We ran Boltzmann equation in r2SCAN on Mg2Si2Sb3P [#5] and found that its relative coherence contribution to the lattice thermal conductivity at 300 K (r2SCAN) is 0.34 %, its κph anisotropy ratio (max/min, 300 K, r2SCAN-BTE) is 1.07, its 300 K lattice thermal conductivity (LTC) in the lowest-κ direction from r2SCAN Boltzmann transport calculations is 10.30 W m-1 K-1, its r2SCAN average phonon linewidth-to-frequency ratio at 300 K is 0.7 % and its lattice thermal conductivity (κxx + κyy + κzz)/3 at 300 K (r2SCAN, BTE) is 10.63 W m-1 K-1.
When silver magnesium aluminum selenide (AgMg2AlSe4) [#121] is calculated with AMSET without the carriers' screening of phonons (r2SCAN's bands fitted to HSE06's, with spin-orbit coupling), the fraction of electron scattering due to polar phonons in the pure crystal at 600 K is 94 %, the best-to-worst-axis S²σ ratio at 600 K from AMSET, at the electron concentration that maximizes the best-axis S²σ is 1.0, the AMSET-calculated best-axis power factor (PF) at 600 K, maximized over electron concentration is 3.8 μW/(cm K²), the σ (AMSET, ne = 10¹⁹ cm⁻³, T = 600 K) is 102 S/cm and the μe (n = 10¹⁹ cm⁻³, 600 K, AMSET) is 64 cm²/(V s).
We ran anisotropic Eliashberg theory in r2SCAN on the Ru-Zn compound RuZn6 [#225] and found that its superconducting transition temperature from anisotropic Eliashberg theory with the r2SCAN functional is 1.3 K.
When magnesium chromium nitride (Mg3CrN4) [#31] is calculated with r2SCAN, the shear modulus G is 60 GPa and the modulus of elasticity is 156 GPa.
When HgTeO3 [#2] is calculated with r2SCANh, the computed E_gap is 3.43 eV.
We ran r2SCAN on Sc2TaC2 [C2/c] and found that its mass density is 6.73 g cm⁻³, its ΔE vs. competing phases is -14 meV atom⁻¹, its E_coh per atom is 6.97 eV/atom and its N(EF) is 0.32 per eV per atom.
We ran r2SCAN+U on potassium cobalt oxide (K6Co2O7) [#14] and found that its shear modulus G is 19 GPa and its modulus of elasticity is 49 GPa.
When OsSbSe [P21/c] is calculated with a photodiode's simulation (drift-diffusion, with HSE06's gap and AMSET on r2SCAN's bands), the bandwidth-efficiency product is 0.00 GHz and the photodiode quantum efficiency (QE) at 780 nm is 0.00 %.
We ran r2SCAN+rVV10 on arsenopyrite-type FeAsTe and found that its V/N is 17.7 Å³ per atom.
When beryllium phosphide (BeP2) [#15] is calculated with perturbation theory (r2SCAN), the electronic dielectric constant supplied to AMSET is 9.0.
We ran r2SCAN+rVV10 on the Ta-Ir compound Ta3Ir5 [#65] and found that its shear modulus G is 158 GPa and its modulus of elasticity is 407 GPa.
We ran r2SCAN on potassium lead indium oxide (K2PbIn2O6) [#12] and found that its mass density is 5.74 g cm⁻³, its ΔE vs. competing phases is -11 meV atom⁻¹ and its E_coh per atom is 4.00 eV/atom.
We ran r2SCAN on tantalum niobium carbide (Ta2Nb2C3) [#166] and found that its net magnetic moment μ is 0.00 μB per atom.
When copper scandium oxide (Cu2Sc2O5) [#33] is calculated with r2SCAN+U, with HSE06's ε∞, the maximum zone-center phonon frequency with LO-TO splitting is 702 cm-1.
We ran r2SCAN on B2 DyCd (remark: 4f moments left out) and found that its net magnetic moment μ is 0.00 μB per atom.
We ran r2SCAN on AgCuVO4 [Pnma] and found that its net magnetic moment μ is 0.00 μB per atom.